Calculations on Nb$_6$AlGa [#200] with r2SCAN yield a volume of 17.3 Å³ per atom. With r2SCAN, we obtain for GaAlSb$_2$(11$\bar{2}$0) [#156] (6.6 Å film) (remark: doubtful: it includes the strain energy of another functional's geometry) a surface energy of 0.57 J/m².